Within r2SCAN, rhombohedral Ca2RhPt3 in R-3m is found to have a lattice parameter a of 5.387 angstrom, a c lattice constant of 13.13 angstrom, a density of 11.60 g/cm³ and an average nearest-neighbor distance of 2.836 angstrom. Na2Bi2O2SSe in Cmm2 (P4mm order) was studied in r2SCAN, where its lattice parameter a equals 5.716 angstrom, its length of lattice vector b equals 5.717 angstrom, its c lattice constant equals 9.383 angstrom, its density equals 6.574 g/cm³ and its average nearest-neighbor distance equals 2.536 angstrom. Within r2SCAN, hexagonal PtNi7 in P-6m2 (-1.2% biaxial strain in the (0001) plane) is found to have a lattice parameter a of 4.957 angstrom, a c lattice constant of 4.175 angstrom, a density of 11.33 g/cm³, an average nearest-neighbor distance of 2.456 angstrom, a shortest Pt–neighbor distance in the first coordination shell of 2.479 angstrom and a d_max from Pt to its first coordination shell of 2.548 angstrom. tetragonal Fe2ZnSi in P4/mmm (+4.5% uniaxial strain along [001]) was studied in PBEsol, where its lattice parameter a equals 2.723 angstrom, its c lattice constant equals 6.001 angstrom, its density equals 7.654 g/cm³, its average nearest-neighbor distance equals 2.393 angstrom, its shortest Zn–neighbor distance in the first coordination shell equals 2.547 angstrom and its d_max from Zn to its first coordination shell equals 3.001 angstrom.